Calculations on a Se substitutional on Te (3-fold site) in Sb₄Te₃ in R3̄m, #166 (sublattice concentration 1/12) with r2SCAN yield an a of 4.298 angstrom, an average bond length at the dopant site (3 nearest neighbors) of 2.822 angstrom and a relative change in mean atomic volume of -0.774 %.

Calculations on SrRuSi₂ in P2₁/m, #11 with r2SCAN yield a density of states N(E) averaged over approximately EF ± 0.2 eV of 0.399 states/eV per atom.

Calculations on a Bi substitutional on Sb in Hf₆InSb in Pm3̄, #200 (sublattice concentration 1/4) with vdW-DF2 yield a ΔE_sub of 0.74 eV.

With PBEsol, we obtain for a (010) film of TiPd (about 11 Å thick (on the ordered crystal's own axes)) an a of 2.755 angstrom, a b of 4.854 angstrom, an avg. NN distance rNN of 2.638 angstrom and a thickness t measured between outermost atomic centres of 8.962 angstrom.

Calculations on a neutral Ga-on-Y antisite in Y₂ScGaN₄ in C2/m, #12 (32-atom supercell, referenced to the pure elements) with r2SCAN+D3(BJ) (remark: doubtful: it includes the strain energy of another functional's geometry) yield a ΔEf of 3.50 eV.

Calculations on Cl substituting for O (site 3 of 3) in Sr2YSbO6 in P21/c (1 in 24) with HSE06 yield an a of 5.872 angstrom, a b of 5.988 angstrom, a lattice constant c of 10.13 angstrom, an average bond length at the dopant site (2 nearest neighbors) of 2.538 angstrom and a relative change in mean atomic volume of 3.859 %.

Calculations on Pd₄NiCuSn₂ in Pmmm, #47 with MVS yield a density of states N(E) averaged over approximately EF ± 0.4 eV of 0.380 states/eV per atom.

Calculations on a Rb substitutional on K in KCuO in I4/mmm, #139 (sublattice concentration 1/12) with B1WC yield a calculated widest gap in the density of states around EF of 2.733 eV and a calculated highest occupied to lowest unoccupied eigenvalue gap of 2.733 eV.

Calculations on a Li substitutional on Cu (next to 8 Al, 5 Cu and 1 Ir) in IrCo₄Cu₃Al₈ in Pmm2, #25 (sublattice concentration 1/6) with PBEsol yield a density of states N(E) averaged over approximately EF ± 0.4 eV of 0.394 states/eV per atom, a spin polarization around the Fermi energy of 3.60 % and a largest on-site spin moment of 0.319 Bohr magnetons.

With r2SCAN+SOC, we obtain for a (112̄0)-oriented Ag₆Cu surface in R3̄, #148 (film thickness 11.2 Å) a density of states N(E) averaged over approximately EF ± 0.2 eV of 0.294 states/eV per atom.

With LDA, we obtain for a (100)-oriented ZrTiZnGa surface in I4̄m2, #119 (film thickness 8.3 Å) a density of states N(E) averaged over approximately EF ± 0.2 eV of 1.065 states/eV per atom.

Calculations on Sr substituting for Ba in BaAg2Sb2 in Cmme (1 in 6) with WC (remark: doubtful: it includes the strain energy of another functional's geometry) yield a ΔE_sub of 0.41 eV.

With r2SCAN, we obtain for a (110)-oriented MoMn₂Al surface in P4/mmm, #123 (film thickness 8.3 Å) (remark: doubtful) a density of states N(E) averaged over approximately EF ± 0.2 eV of 0.651 states/eV per atom, a spin polarization around the Fermi energy of -0.23 % and a largest on-site spin moment of 3.688 Bohr magnetons.

Calculations on W₃Mo₂Ni in Amm2, #38 with r2SCAN+rVV10 yield a volume per atom of 14.9 Å^3/atom.

Calculations on a (100)-oriented HfAuAg surface in P4/nmm, #129 (film thickness 6.9 Å) with PET-OMAD-S (machine-learned potential) yield an E_surf of 1.75 J/m2.

With LDA, we obtain for the (0001) surface of Ni2Sn3 in P63/mmc (18.5 Å film) (remark: doubtful: it includes the strain energy of another functional's geometry) an E_surf of 1.04 J/m2.

Calculations on a (100)-oriented MgBeZn₂O₄ surface in I4̄2m, #121 (film thickness 8.8 Å) with HSE06 yield a calculated band gap of 2.06 eV.

With HSE06, we obtain for a (10-10) film of KCoCl3 (about 12 Å thick (on the ordered crystal's own axes)) (remark: doubtful) a calculated band gap of 3.73 eV.

With HSE06, we obtain for ordered KTe₀.₅Se₁.₅ in P2₁/c, #14 a calculated widest gap in the density of states around EF of 2.632 eV and a calculated highest occupied to lowest unoccupied eigenvalue gap of 2.632 eV.

Calculations on Sn₂NiF₆ in P3̄, #147 with r2SCAN yield an orientationally averaged effective hole mass (harmonic average) of 2.995 m₀ and a largest on-site spin moment of 1.748 Bohr magnetons.

With HSE06, we obtain for a neutral Y vacancy in YRh4CuGa2 in P4/mmm (32-atom cell, from the pure elements) (remark: doubtful: it includes the strain energy of another functional's geometry) a ΔEf of 4.40 eV.

Calculations on SrCaSnPbTe₄ in P2/m, #10 with PBEsol yield a volume per atom of 33.2 Å^3/atom.

With LDA, we obtain for AgBC4P4 in P-43m an effective mass of electrons of 1.87 m₀.

Calculations on Tl₂TiCl₂Br₄ in C2/m, #12 with HISS+SOC yield an effective mass of electrons of 1.74 m₀.